Simulation summary

With LDA+U, we obtain for Ti2NbHfPb4O12 (space group Amm2, orthorhombic) (remark: doubtful: it includes the strain energy of another functional's geometry) a mixing energy relative to Pb2HfTiO6 and Pb2NbTiO6 in the Pmm2 structure of 10.85 meV/atom.